Q: What does r²SCAN give for TlMn₄O₈ (space group No. 8)?
A: The density is 6.48 g/cm³, the energy above competing phases is -4 meV/atom and the cohesive energy is 4.83 eV/atom.